With GFN1-xTB (tight binding), we obtain for AlIn2GaN4 in Cm, no. 8 (+1.5% shear strain between [010] and [100]) a strain energy of 0.329 meV/atom and a shear stress τ of 0.478 GPa. Calculations on MnFe2Pt4Ni5 in Pmm2, no. 25 (+1% biaxial strain in the (100) plane) with SevenNet-l3i5 (machine-learned potential) yield a strain energy of 1.312 meV/atom and an average in-plane normal stress (+ tensile, − compressive) of 1.600 GPa. With Stillinger-Weber (force field), we obtain for Hg2SSe in P-4m2, no. 115 (+1% uniaxial strain along [001]) a strain energy of 0.363 meV/atom and a stress along the uniaxial loading direction (positive for tension) of 0.441 GPa. With WC, we obtain for HfO2 in Pca21 (+2.4% biaxial strain in the (010) plane) a strain energy of 15.11 meV/atom and an average in-plane normal stress (+ tensile, − compressive) of 8.674 GPa. With MEAM (force field), we obtain for MnFeNi2 in I-4m2, no. 119 (+0.75% uniaxial strain along [100]) (remark: not the ground state) a strain energy of 0.211 meV/atom and a stress along the uniaxial loading direction (positive for tension) of 0.775 GPa. With MEAM (force field), we obtain for MnFe2 in P-3m1, no. 164 (-1.5% biaxial strain in the (0001) plane) a strain energy of 4.859 meV/atom and an average in-plane normal stress (+ tensile, − compressive) of -4.521 GPa. Calculations on In3GaSbP3 in R3m, no. 160 (-0.5% biaxial strain in the (0001) plane) with LDA yield a strain energy of 0.556 meV/atom and an average in-plane normal stress (+ tensile, − compressive) of -0.661 GPa. Calculations on MoOS in F-43m, no. 216 (+3.6% shear strain between [001] and [110]) with PET-OMat-S (machine-learned potential) yield a strain energy of 2.216 meV/atom and a shear stress τ of 1.295 GPa. Calculations on 2H-aluminium phosphide (+3% uniaxial strain along [1-100]) with PBE yield a strain energy of 7.187 meV/atom and a stress along the uniaxial loading direction (positive for tension) of 3.702 GPa. Calculations on HfNF in F-43m, no. 216 (-3.6% uniaxial strain along [111]) with LDA yield a strain energy of 8.185 meV/atom and a stress along the uniaxial loading direction (positive for tension) of -6.657 GPa. Calculations on a free-standing 2D crystal of ZrSnSe4 (+2.4% biaxial strain in its plane) with PET-OMat-S (machine-learned potential) yield a strain energy of 9.643 meV/atom and an average in-plane stress (tensile positive) of 1.414 N/m. Calculations on In6Se7 in P21/m (-1.5% biaxial strain in the (100) plane) with PBEsol yield a strain energy of 2.591 meV/atom and an average in-plane normal stress (+ tensile, − compressive) of -1.083 GPa. Calculations on PbHfS3 in Pnma, no. 62 (-0.5% uniaxial strain along [010]) with PBE yield a strain energy of 0.175 meV/atom and a stress along the uniaxial loading direction (positive for tension) of -0.456 GPa. With PET-OMat-S (machine-learned potential), we obtain for a sheet of NbMoS4 (+2% biaxial strain in its plane) a strain energy of 10.04 meV/atom and an average in-plane stress (tensile positive) of 2.421 N/m. Calculations on HfMoN2 in P-3m1, no. 164 (-3% biaxial strain in the (10-10) plane) with MACE-MPA-0 (machine-learned potential) yield a strain energy of 30.05 meV/atom and an average in-plane normal stress (+ tensile, − compressive) of -14.16 GPa. With PET-OMat-S+D3(BJ) (machine-learned potential), we obtain for CsAuTe in Pmma, no. 51 (-2.4% biaxial strain in the (001) plane) a strain energy of 2.180 meV/atom and an average in-plane normal stress (+ tensile, − compressive) of -0.380 GPa. Calculations on La3Sn4 in Cmcm (-2.25% uniaxial strain along [010], other dimensions held) with MACE-MPA-0 (machine-learned potential) yield a strain energy of 4.531 meV/atom and a stress along the uniaxial loading direction (positive for tension) of -2.134 GPa. With PBE+D3, we obtain for Al3InAs4 in P-43m (+1% uniaxial strain along [110]) a strain energy of 0.673 meV/atom and a stress along the uniaxial loading direction (positive for tension) of 0.929 GPa. Calculations on Heusler LiIrGa2 (-3% biaxial strain in the (001) plane) with PBEsol (remark: doubtful) yield a strain energy of 4.201 meV/atom. Calculations on LiAuTe in Fddd (+3% uniaxial strain along [010]) with PBE yield a strain energy of 0.959 meV/atom and a stress along the uniaxial loading direction (positive for tension) of 0.393 GPa. With MACE-MPA-0 (machine-learned potential), we obtain for wurtzite magnesia (+3% biaxial strain in the (11-20) plane, other dimensions held) a strain energy of 16.37 meV/atom and an average in-plane normal stress (+ tensile, − compressive) of 6.657 GPa. Calculations on lanarkite (Pb2SO5) (-1% biaxial strain in the (001) plane) with PBE yield a strain energy of 0.961 meV/atom and an average in-plane normal stress (+ tensile, − compressive) of -0.825 GPa. Calculations on Zn2SSe in P3m1 (+1.5% uniaxial strain along [11-20], other dimensions held) with PET-OMat-S (machine-learned potential) yield a strain energy of 1.592 meV/atom and a stress along the uniaxial loading direction (positive for tension) of 1.520 GPa. With PBE, we obtain for lead zirconate titanate 50/50 in Pmm2, no. 25 (+1% biaxial strain in the (001) plane) a strain energy of 1.117 meV/atom and an average in-plane normal stress (+ tensile, − compressive) of 1.348 GPa.